Simulation summary

Compound & Symmetry & System & Functional & Remark & Result \\
\hline
MnSr₂O₄(001) surface & I4/mmm, No. 139 & outermost layer O, subsurface Sr & r2SCAN+U & - & shift of the outer O atoms toward the vacuum, relative to the slab midplane -0.01 Å \\
TiAu2 & I4/mmm & (001) surface, ending in Au over Ti & r²SCAN & - & average surface stress (f_xx + f_yy)/2 (positive in tension) 3.3 N/m \\
V₃IrO₉ & C2/c, No. 15 & missing O atom (Va_O), 8f site at (0.1, 0.39, 0.91), most favorable growth conditions for the defect & r2SCAN with HSE06 band edges & further charges may be stable & formation energy at the VBM for charge state 0 2.04 eV \\
Al₂CuAgTe₄ & I4̄2m, No. 121 & missing Al atom (v_Al) & HSE & further charges may be stable & trap level E_t − E_v (−/2−) 0.55 eV; trap depth E_c − E_t (−/2−) 0.95 eV; trap level E_t − E_v (2−/3−) 0.96 eV; trap depth E_c − E_t (2−/3−) 0.53 eV \\
ZnCdTe₂ & Cm, No. 8 & F atom occupying a Te lattice site (F_Te), 2a position (0.05, 0, 0.7), optimal growth conditions for forming this defect & r2SCAN+rVV10 with HSE06 band edges & - & formation energy at the VBM for charge state +1 0.65 eV; formation energy at the VBM for charge state 0 1.93 eV; formation energy at the VBM for charge state -1 2.59 eV \\
GaInZn₄O₇(101̄0) surface & P6₃/mmc, No. 194 & outermost layer Zn₂GaO₄, subsurface Zn₄In₂O₆, from the bulk band edges & r²SCAN & - & electron affinity (EA) 4.58 eV \\
zircon (ZrSiO₄) & - & missing Si atom (v_Si) & r²SCAN & v_Si can rearrange into a lower defect & metastable trap level E_t − E_v (2−/3−) 1.81 eV; metastable trap level E_t − E_v (3−/4−) 1.98 eV \\
AgYBaO₃(011) surface & P2₁/m, No. 11 & outermost layer Ba, subsurface O and AgO & r²SCAN & - & filled surface-state position with respect to the VB maximum 0.12 eV; average surface stress (f_xx + f_yy)/2 (positive in tension) 0.6 N/m \\
wurtzite-derived magnesium germanium nitride(110) surface & - & outermost layer MgN, subsurface Mg, from the bulk band edges & HSE & - & ionisation energy 5.90 eV \\
Ta2Au & P42/mnm & (001) surface, ending in half a plane of Ta over Ta6Au5 & r²SCAN & - & surface energy σ 2.44 J/m2 \\
zinc blende ZnS & - & H interstitial (Hᵢ) & HSE & - & trap level E_t − E_v (+/−) 2.20 eV; trap depth E_c − E_t (+/−) 1.17 eV \\
silver indium tungstate(010) surface & P2/c, No. 13 & outermost layer 4 O, subsurface AgIn & r²SCAN & - & surface energy σ 0.49 J/m2 \\
distrontium cerate(110) surface & Pbam, No. 55 & outermost layer Sr, subsurface O & r²SCAN & - & shift of the outer Sr atoms toward the vacuum, relative to the slab midplane -0.22 Å \\
C₁₈H₁₀N₄O₄Zn(011̄) surface & P1̄, No. 2 & outermost layer H (out of OH), subsurface H (out of ZnCH), C, C, H, a half layer of C, N, ZnC (out of ZnCH), C, O (out of OH) and N, from the bulk band edges & r2SCAN+rVV10 & - & electron affinity (EA) 3.25 eV \\
HfO2 & Pca21 & F on O's site next to interstitial O & r²SCAN & F_O–O_i(-1) has rearranged away from the named sites & binding energy of the complex for F_O⁺ + Oᵢ²⁻ ⇌ (F_O–Oᵢ)⁻ (> 0 is attractive) 1.07 eV \\
ZrSr₆O₈(100) surface & Fm3̄m, No. 225 & outermost layer Sr₂ZrO₄, subsurface O, from the bulk band edges & HSE & - & ionisation energy 5.26 eV \\
Ca₂Ge₃O₈ & C2/m, No. 12 & native O interstitial (Oᵢ) & HSE & - & trap level E_t − E_v (2+/+) 0.82 eV; trap depth E_c − E_t (2+/+) 4.24 eV; trap level E_t − E_v (+/0) 1.35 eV; trap depth E_c − E_t (+/0) 3.71 eV; trap level E_t − E_v (0/2−) 3.57 eV; trap depth E_c − E_t (0/2−) 1.48 eV \\
Bi₃SbTe₆(102̄) surface & P2₁/m, No. 11 & outermost layer Te, subsurface Te and SbTe₂, from the bulk band edges & HSE & - & electron affinity (EA) 4.31 eV \\
YAB (YAB) & - & Al-on-Y antisite (Al_Y) & r2SCAN with HSE06 band edges & - & no. of unpaired e⁻ (charge 0) 0.00; no. of unpaired e⁻ (charge -1) 1; no. of unpaired e⁻ (charge -2) 0.00 \\
NiSb3 & Im-3 & (211) surface, ending in 2 Sb over Sb & r²SCAN & - & work function Φ 4.56 eV \\
B1 cadmium sulphide & - & S-on-Cd antisite (S_Cd), at the allowed chemical potentials that minimize its formation energy & r2SCAN with HSE06 band edges & further charges may be stable & defect formation energy with E_F halfway between the VBM and CBM 1.11 eV \\
C₂₈H₂₈Br₂Cd₂N₄O₁₀(101) surface & P1̄, No. 2 & outermost layer O, subsurface H, from the bulk band edges & r2SCAN+rVV10 & - & ionisation energy 6.24 eV \\
lead(II) sulfide & Cmcm, No. 63 & - & r2SCAN+rVV10 & - & energy per unit area required to peel a layer from the bulk 28.9 meV Å⁻²; per-atom exfoliation energy 127 meV per atom; ionization potential (IP) of the isolated layer 4.61 eV; monolayer EA 2.53 eV \\
Cr₄GaAgS₈(110) surface & F4̄3m, No. 216 & outermost layer S (out of CrS), subsurface Cr (out of CrS), S, AgGaCr₂S₄, S and CrS & r²SCAN & - & calculated surface bandgap E_g 0.78 eV \\
monoclinic zirconium dioxide & - & Ni diffusing interstitially, q = +2 & RPA+ on HSE06's orbitals & At the highest saddle the closed shell isn't the lowest electronic state; If the spin changes on the way, to 2 unpaired electrons, the barrier in r2SCAN could be as low as 3.06 eV; If the spin changes on the way, to 2 unpaired electrons, the barrier in HSE06 could be as low as 2.79 eV; this method missed its lab check & diffusion barrier in the (1 0 0) plane 3.80 eV \\
calcium scandium germanate & Ia3̄d, No. 230 & neutral missing Sc atom (v_Sc), under scandium-rich conditions & r²SCAN & - & defect formation enthalpy ΔH_f 15.44 eV \\
FeNb₄Si(100) surface & P4/mcc, No. 124 & outermost layer a half layer of Si, subsurface Nb & r²SCAN & - & local moment on the iron atoms nearest the surface 1.55 Bohr magnetons \\
zinc blende ZnTe & - & vanadium diffusing interstitially, q = 0, unpaired electrons: 3 & HSE & The search reached its limit of time before it had tried every likely hop, so a lower path is likelier than usual; In r2SCAN, at the highest saddle, a mostly filled level lies 0.31 eV above the host's conduction edge, so with that method's gap the defect may not hold this charge there; If the spin changes on the way, to 5 unpaired electrons, the barrier in r2SCAN could be as low as 0.73 eV; If the spin changes on the way, to 5 unpaired electrons, the barrier in HSE06 could be as low as 0.82 eV; this method missed its lab check & three-dimensional diffusion barrier 0.96 eV \\
beta-SrCN2 & R-3m & Ba on Sr's site, in the growth that favours it most & r2SCAN with HSE06 band edges & - & formation energy at the VBM for charge state 0 0.29 eV \\
strontium disulfide & I4/mcm, No. 140 & N atom occupying a S lattice site (N_S) & r2SCAN with HSE06 band edges & - & ZPL of the conduction-band-to-defect transition (initial charge state 0) 1.30 eV; E_rel (e⁻ capture at q = 0) 0.63 eV; average phonon energy ⟨ħω⟩ for electron trapping at a defect of charge 0 45 meV; HR factor S, lower limit (e⁻ capture, charge state 0) 13.8; classical nonradiative multiphonon (NMP) barrier for electron capture in charge state 0 0.18 eV; emission peak energy for radiative electron capture in charge state 0 0.67 eV \\
RhPtCa₂O₆(001) surface & C2/m, No. 12 & outermost layer CaO, subsurface O, from the bulk band edges & HSE & - & ionisation energy 4.43 eV \\
wurtzite gallium nitride & P6₃mc, No. 186 & C–Ca complex (C_Ga–Ca_Ga) & HSE & - & net spin moment at charge +1 1 Bohr magnetons; net spin moment at charge 0 0 Bohr magnetons \\